According to DFT-PBEsol, one Zn atom adsorbed on two epitaxial Zn monolayers constrained to the in-plane lattice of their Cu(111) substrate (remark: not checked against measurements; the added element's arrangement is assumed) has a lowest hopping diffusion barrier of 0.010 eV.
At the r2SCAN+rVV10 level, a single Mo adatom on the Ru(0001) surface whose outermost layer is one-quarter Pt (remark: not checked against measurements; the program warned about an electronic state; the added element's arrangement is assumed) shows a lowest hopping diffusion barrier of 1.183 eV.
According to r2SCAN+rVV10, a single Cu adatom on the Ta(110) surface whose outermost layer is one-quarter Ge (remark: not checked against measurements; a lower site may have been missed; the clean slab's structure differs between functionals; the added element's arrangement is assumed) has a lowest hopping diffusion barrier of 0.509 eV and an exchange-mechanism migration barrier of the adatom at the surface of 0.473 eV.